Computed values

Q: What does r2SCAN give for Y2Sc2InN5 (space group Imm2)?
A: The onset of the high-absorption region (α ≥ 10/μm) is 2.141 eV, the power reflection coefficient at 589 nm is 30.49 %, the index of refraction n for 589 nm light is 3.406, the k (589 nm) is 0.431, the index of refraction n for 193 nm light is 2.451 and the k (193 nm) is 1.657.

Task: estimate the SevenNet-l3i5 (machine-learned potential) result for ordered Si0.5Sn0.5 (space group I-4) (biaxial ε∥ = -1.6%, (001) plane).
Answer: energy difference ΔE with respect to the unstrained lattice 3.462 meV atom⁻¹ and average of the two in-plane principal stresses (tension taken as positive) -1.274 GPa

Task: estimate the r2SCAN+D3(BJ) result for TiMoS4 (space group P-6m2) (ε_biax = +2% in the (0001) plane, all other strains zero).
Answer: DOS within ~0.2 eV of EF 0.339 states/eV per atom, energy difference ΔE with respect to the unstrained lattice 10.80 meV atom⁻¹ and average of the two in-plane principal stresses (tension taken as positive) 4.771 GPa

Q: What does r2SCAN give for Cu2HfTe3 (space group C2/m) (-3.6% uniaxial strain along [100])?
A: The energy difference ΔE with respect to the unstrained lattice is 8.678 meV atom⁻¹ and the axial stress under uniaxial loading (tensile positive) is -3.089 GPa.

Task: estimate the MACE-MPA-0 (machine-learned potential) result for CuPt4Ni3 (space group I4/mmm).
Answer: heat of formation -0.10 eV atom⁻¹

Q: What does r2SCAN give for Np2Te5 (space group P4_2/nmc) (uniaxial [110] strain of +1.5%)?
A: The DOS within ~0.4 eV of EF is 0.879 states/eV per atom, the spin polarization near the Fermi level is 52.22 %, the highest spin moment of any atom is 3.656 μB, the energy difference ΔE with respect to the unstrained lattice is 0.635 meV atom⁻¹ and the axial stress under uniaxial loading (tensile positive) is 0.404 GPa.

Q: What does PBEsol give for InBPSb (space group Pmmm) (remark: doubtful)?
A: The ⟨vF⟩ is 9.340 10⁵ m/s.

Task: estimate the MACE-MPA-0 (machine-learned potential) result for YCo2B2 (space group Fddd).
Answer: heat of formation -0.51 eV atom⁻¹

Q: What does r2SCAN+D3(BJ) give for ordered HgSe0.75S0.25 (space group Pm)?
A: The unit-cell parameter a is 4.414 Å, the cell length b is 6.551 Å, the lattice parameter c is 7.411 Å, the volumetric mass density is 8.302 g/cm³ and the mean nearest-neighbour (NN) spacing is 2.456 Å.

Q: What does HSE06 give for TaPd5Zn4 (space group P4/mmm)?
A: The heat of formation is -0.65 eV atom⁻¹.

Q: What does HSE06 give for MgCu2GeSe4 (space group I-4)?
A: The calculated Eg is 1.47 eV.

Q: What does r2SCAN give for LiHg2InS4 (space group Pmn21)?
A: The V/N is 24.4 Å³ per atom.

Task: estimate the MACE-MPA-0 (machine-learned potential) result for MgHfPb2O6 (space group F-43m).
Answer: heat of formation -1.85 eV atom⁻¹

Q: What does rev-vdW-DF2 give for ZrMnTe4 (space group P-3m1) (at the lattice parameters of TiMnTe4)?
A: The magnetic moment is 0.43 μB/atom.

Task: estimate the SOGGA result for TaCu5 (space group C2/m).
Answer: V/N 12.4 Å³ per atom

Task: estimate the CAM-B3LYP result for AgCuZnSiTe4 (space group I-4).
Answer: calculated Eg 3.36 eV

Q: What does BEEF-vdW give for Ga2GeN (space group P63/mmc) (at 3 GPa)?
A: The V/N is 14.4 Å³ per atom.

Q: What does HSE06 give for BaSc2S4O12 (space group P-1) (at the lattice parameters of BaSc2Se4O12)?
A: The calculated lowest direct band-gap energy E_dir is 5.176 eV.

Q: What does HSE06@PBE give for ZrSiC2 (space group P3m1) (ε_biax = +1.5% in the (0001) plane, all other strains zero)?
A: The calculated lowest direct band-gap energy E_dir is 1.080 eV.

Task: estimate the PET-OMat-S (machine-learned potential) result for Ca3MgZn2N2Bi2 (space group Pm) (remark: doubtful: it relaxed to a cell whose proportions differ from the given one's by over 8%; without LO-TO splitting).
Answer: highest-frequency Γ mode without LO–TO splitting 556 cm-1

Task: estimate the rev-vdW-DF2 result for C20H16Br4InS8Se8 (space group P-1).
Answer: calculated Eg 0.00 eV

Q: What does r2SCAN give for Ti7W5 (space group Cmmm) (+3% biaxial strain in the (001) plane, other dimensions held)?
A: The mean nearest-neighbour (NN) spacing is 2.760 Å, the shortest Ti nearest-neighbour distance is 2.716 Å and the longest Ti bond length in the first coordination shell is 3.683 Å.

Task: estimate the r2SCAN+rVV10 result for CO2 (space group P4_2/mnm) (remark: doubtful).
Answer: harmonic average of the effective mass of holes over crystal directions 3.044 m_e

Task: estimate the r2SCAN result for ordered Ga0.5Al0.5P0.625As0.375 (space group Pmm2).
Answer: unit-cell parameter a 3.918 Å, cell length b 7.837 Å, lattice parameter c 11.07 Å, volumetric mass density 3.744 g/cm³ and mean nearest-neighbour (NN) spacing 2.384 Å